compound & symmetry & system & theory & remark & result \\
\hline
GaAlNa4F10 & C2/m, No. 12 & - & AM05 & doubtful: it includes the strain energy of another functional's geometry & excess enthalpy over a mechanical mixture of Immm Na2AlF5 and Immm Na2GaF5 2.115 meV per atom \\
In2Ge & Fm-3m & - & r²SCAN & doubtful & N(E) within ~0.2 eV of E_F 0.229 states/eV per atom \\
Ga5N2P2Sb (11-20) & R3m, No. 160 & 3.6 Å thick & HSE06 & doubtful: this k-mesh is coarse for a metal & ionisation energy 5.76 eV \\
Bi2SSe2 & R3m, No. 160 & isolated sheet, 2-layer & optB86b-vdW & doubtful & electron affinity 5.79 eV \\
Hg2MgSTe2 & Cm, No. 8 & - & HSE06 & - & theoretical largest gap near E_F 0.851 eV; theoretical HOMO-LUMO gap 0.851 eV \\
CsHF & C2/m, No. 12 & Cl_F defect, 1 in every 8 substituted & SevenNet-l3i5 (machine-learned potential) & - & substitution energy 1.53 eV \\
cubic K2GeF6 & - & - & HISS & - & theoretical E_g 10.00 eV \\
NiSe2 & P-3m1, No. 164 & isolated sheet, 1 ML & LDA & - & electron affinity 4.78 eV \\
W4TaTi3 (100) & Cmm2, No. 35 & 7.9 Å thick & PBEsol & - & surface energy per unit area 3.01 J m⁻² \\
BiFr3 & Fm-3m, No. 225 & - & PBEsol & - & N(E) within ~0.4 eV of E_F 0.492 states/eV per atom \\
Hg2MgBe2Se3Te2 & Cm & - & rSCAN & - & theoretical E_g 0.80 eV \\
Zn3BeS2Se2 (11-20) & R3m, No. 160 & 5.7 Å thick & PBEsol & - & theoretical direct gap E_g,dir 2.253 eV \\
NbTa2Hf3C6 & P3m1, No. 156 & Sc_Ta defect (site 1 of 2), 1 in every 6 substituted & r²SCAN+SOC & - & N(E) within ~0.4 eV of E_F 0.240 states/eV per atom \\
RhCoZnGa & F-43m & Hg substituting for Ga, 1 in 8 & r²SCAN & doubtful & substitution energy 2.42 eV \\
Ag3Ca3As2Sb & P-62m, No. 189 & - & LDA & doubtful: it includes the strain energy of another functional's geometry & enthalpy of formation -0.82 eV atom⁻¹ \\
WMgCa2O6 (010) & P2_1/c, No. 14 & 5.6 Å thick & GAM & doubtful: it includes the strain energy of another functional's geometry & surface energy per unit area 0.95 J m⁻² \\
TaNb8 & - & (100) film, about 10 Å thick, with Hf for the outermost Nb & r²SCAN & - & N(E) within ~0.2 eV of E_F 1.212 states/eV per atom \\
CrMo2VN4 & P-6m2, No. 187 & - & PBEsol & - & N(E) within ~0.2 eV of E_F 0.464 states/eV per atom; Hill-averaged shear modulus G_H 250.2 GPa; VRH Young's modulus 614.3 GPa; C11 646.9 GPa; C12 197.7 GPa; C13 217.1 GPa \\
cubic WO3 & - & Ir_W defect, 1 in every 8 substituted & r²SCAN & doubtful & mean dopant-site bond length (CN = 6) 1.892 angstrom \\
Sn2Ni3Au2 & R-3m, No. 166 & neutral Au_i defect, supercell size: 28 atoms, reference: pure elements & PET-OMat-S (machine-learned potential) & - & defect formation energy 1.23 eV \\
Zn3Hg2S5 & Imm2, No. 44 & - & PET-OMat-S (machine-learned potential) & without LO-TO splitting & highest Γ-point phonon frequency 306 cm-1 \\
Pb8S4Se3Te & P-1, No. 2 & neutral Vac_Se defect (site 2 of 2), supercell size: 32 atoms, reference: pure elements & PBEsol & - & defect formation energy 2.23 eV \\
GaAlPAs & I-4m2, No. 119 & - & LDA & - & volume 17.1 Å³/atom \\
AlCu2Ni3 (0001) & P-3m1, No. 164 & 12.3 Å thick & r²SCAN & - & E_vac − E_F 4.94 eV \\
CuNiMo (11-20) & P-6m2, No. 187 & 6.1 Å thick & PBEsol & - & N(E) within ~0.2 eV of E_F 1.248 states/eV per atom \\
beta-Y2Si2O7 & - & Rh_Si defect, 1 in every 6 substituted & r²SCAN & - & substitution energy 9.46 eV \\
LaO3 (001) & Cmcm, No. 63 & 6.2 Å thick & PBEsol & - & E_vac − E_F 3.93 eV \\
AlAuTa2 (110) & P4/mmm, No. 123 & 8.1 Å thick & HSE06 & - & N(E) within ~0.2 eV of E_F 0.267 states/eV per atom \\
NbRuO4 (110) & I4_1md, No. 109 & 4.8 Å thick & PBEsol & - & surface energy per unit area 1.31 J m⁻² \\
TiMoCu & P4/nmm & - & r²SCAN & - & N(E) within ~0.4 eV of E_F 0.528 states/eV per atom \\
AgInTe2 & I-42d & I substituting for Te, 1 in 16 & vdW-DF & - & theoretical HOMO-LUMO gap 0.000 eV \\
SnIn2MgO6 & R3, No. 146 & neutral Mg_Sn defect, supercell size: 40 atoms, reference: pure elements & MS-B86bl & doubtful: it includes the strain energy of another functional's geometry & defect formation energy 2.11 eV \\